Computed values

## KLaTi2O6 [#123]
DFT (PBEsol) results
lattice constant a: 3.887 Å
lattice constant c: 7.805 Å

## K2SrThS4 [#10], neutral V_K (site 1 of 2), 48-atom cell, from the pure elements
DFT (r2SCAN) results
defect formation energy: 3.9 eV

## Ba2Au5Ga(100) [#107], 9.8 Å film
HSE12 results
work function: 3.7 eV

## Sc2SbSe [Pmmn], (001) surface, 20.7 Å film
DFT (PBEsol) results
work function: 4.5 eV

## V2MnBr6 [#12], neutral v_Br (next to 3 V), 27-atom cell, from the pure elements
DFT (r2SCAN) results
remark: not the ground state; doubtful: it includes the strain energy of another functional's geometry
defect formation energy: 3.9 eV

## MoN [#194], Ta_Mo (site 2 of 2), 1 in 16
r2SCAN+SOC results
density of states within about 0.4 eV of the Fermi level: 0.362 states/eV per atom

## perovskite KVF3, neutral v_F, 40-atom cell
DFT (r2SCAN) results
remark: not the ground state
net spin moment of the cell: 25 μB
largest spin moment on one atom: 2.477 μB

## Co2Pd2PtMn4 [C2/m]
optB88-vdW results
theoretical band gap: 0.0 eV

## CdZnSeTe [#31], In_Zn, 1 in 8
PET-OMAD-S (machine-learned potential) results
substitution energy: 0.5 eV

## Rh4NiZn(010) [#12], 3.9 Å film
DFT (PBEsol) results
remark: doubtful
density of states within about 0.2 eV of the Fermi level: 1.938 states/eV per atom

## Zr4TiN5 [I4/m]
DFT (r2SCAN) results
lattice constant a: 7.154 Å
lattice constant c: 4.537 Å
density: 6.905 g/cm³
mean distance to the nearest neighbour: 2.235 Å
shortest distance between two atoms: 2.221 Å

## Ti6RuCu5 [#99], neutral V_Ti (site 6 of 6), 48-atom cell, from the pure elements
DFT (PBEsol) results
defect formation energy: 2.5 eV